Simulation summary

formula  space group  case  functional  remark  result  observed
orthorhombic zinc telluride  Pmmn, No. 59  (010) facet, film thickness 6.6 Å  BEEF-vdW  -  calculated smallest direct gap 1.590 eV  bulk ZnTe (zinc blende, F-43m): band gap = 2.25 eV
tetragonal ordered YNi₂Sn₀.₅Ge₁.₅  P4̄m2, No. 115  -  r2SCAN+rVV10  -  density of states within about 0.4 eV of the Fermi level 0.531 states/eV per atom  -
TaCo2Cu  P4/mmm  Sc substituting for Ta, 1 in 8  vdW-DF3-opt1  doubtful: the average over energy may be far from the value at the Fermi level itself, and can even change the other way  density of states within about 0.4 eV of the Fermi level 0.593 states/eV per atom  -
La3Pd3Ge  Imm2  (010) surface, 4.3 Å film  HSE06  -  work function 2.99 eV  -
LiNbO3-type zinc tin trioxide  -  -  HSE06  -  mean electron mass 0.23 m_e  -
rhombohedral GaNb₂Zn₃  R3̄m, No. 166  neutral vacant Zn site, calculated in a cell of 24 atoms  r2SCAN+SOC  -  density of states within about 0.4 eV of the Fermi level 0.489 states/eV per atom  -
hexagonal Mo₂N₃Nb  P6₃22, No. 182  -  r²SCAN  -  energy of formation -0.72 eV/atom  -
Pd4CuNiIn6  I4/mmm  -  HSE06  -  calculated band gap 0.00 eV  -
211 MAX phase AlCTa₂  -  (101̄0) facet, film thickness 8.0 Å  HSE06  -  calculated band gap 0.00 eV  bulk AlCTa2 (211 MAX phase, P63/mmc): band gap = 0 eV (a metal, no gap)
orthorhombic MoTa₇  Cmmm, No. 65  Hf on the Ta site (next to 8 Ta), doped with 7.14% hafnium  r²SCAN  -  density of states within about 0.4 eV of the Fermi level 1.167 states/eV per atom  -
rhombohedral AsCdGaS  R3m, No. 160  (112̄0) facet, film thickness 12.1 Å  LDA  -  calculated smallest direct gap 1.163 eV  -
tetragonal CuGa₄Pt₃Y₂  P4̄m2, No. 115  neutral Cu on the Pt site (5-fold site), calculated in a cell of 30 atoms  BEEF-vdW  -  density of states within about 0.4 eV of the Fermi level 0.529 states/eV per atom  -